LiCd2GaS4 (space group I-42m) by HSE => formation enthalpy -0.94 eV atom⁻¹
MnCo2Pt9 (space group P4/mmm) by HSE => near-Fermi-level density of states (DOS, window half-width ≈ 0.4 eV) 0.541 states/eV per atom, spin polarization near the Fermi level -3.37 %, largest local magnetic moment (spin contribution) 4.340 Bohr magnetons
Hf2TaVS8 (space group P3m1), at the lattice parameters of Hf2TaZrS8 by r²SCAN (remark: doubtful) => net magnetization 0.05 μB/atom
AuZn5 (space group F-43m) by RPA@r2SCAN => formation enthalpy -0.02 eV atom⁻¹
SrRh2Si2 (space group I4/mmm) by PET-OMat-S (machine-learned potential) => formation enthalpy -0.90 eV atom⁻¹
Hf3TiFe8 (space group R3m), -0.75% biaxial strain in the (10-10) plane by r²SCAN (remark: doubtful) => atomic volume 14.0 Å³ per atom
lead monosulfide (space group I4/mmm) by r2SCAN+rVV10 => D_calc 7.558 g cm⁻³, mean NN distance 2.970 Å, length of lattice vector a 4.201 Å, c-axis length 5.959 Å, S-site bond distance averaged over the first neighbor shell 2.970 Å [experimental value: PbS (cubic, Fm-3m): density 7.6 g/cm³ (298 K)]
NbMoPtNi (space group Pmmm) by MACE-MPA-0 (machine-learned potential) => formation enthalpy -0.31 eV atom⁻¹